Simulation summary

We ran transition-state theory on rev-vdW-DF2//r²SCAN+rVV10 on the reaction O-Zr(C5H5)(NMe2)2* + NH3 → O-Zr(NH2)(NMe2)2* + CpH (co-reactant's ligand exchange; following O-H* + ZrCp(NMe2)3 → O-Zr(C5H5)(NMe2)2* + HNMe2; the grafted Zr is bonded to one O of the surface) on OH-terminated α-cristobalite SiO2(101) with 4.9 OH nm⁻² as single silanols (simulation cell of area 1.63 nm²) (remark: r2SCAN+rVV10 missed its lab check on barriers; a barrierless path may exist; a higher saddle may lie on the way; the products lie above the transition state) and found that its log10 of the gas-surface reaction rate per available site (s⁻¹) at a reactant partial pressure of 1 Torr and 100 °C is -7.8, its log10 of the gas-surface reaction rate per available site (s⁻¹) at a reactant partial pressure of 1 Torr and 200 °C is -5.5, its log10 of the gas-surface reaction rate per available site (s⁻¹) at a reactant partial pressure of 1 Torr and 300 °C is -4.0, its log10 of the gas-surface reaction rate per available site (s⁻¹) at a reactant partial pressure of 1 Torr and 400 °C is -2.9, its log_10 k(100 °C) for barrier crossing by the adsorbed reactant (k in s⁻¹) is -5.2 and its log_10 k(200 °C) for barrier crossing by the adsorbed reactant (k in s⁻¹) is -1.3.